DFT results

- Cd2MgO5Zn2 (space group R3m), +2% (10-10) biaxial strain: PBEsol theoretical E_g (direct) 0.171 eV
- Ta4WCr (space group P4/mmm): PBEsol (remark: without LO-TO splitting) highest phonon wavenumber at q = 0 (without LO–TO splitting) 237 cm-1
- CuHf4Zr (space group P4/mmm): r2SCAN+SOC average DOS within approximately ±0.2 eV of the Fermi level 0.997 states/eV per atom
- Hf2O4PbS2Sr (space group Cm): PBEsol (remark: doubtful: the cell and its end members may not have kept one structure) SrPbHf2O6–SrPbHf2S6 mixing energy (Imm2 endmembers as reference) 30.44 meV per atom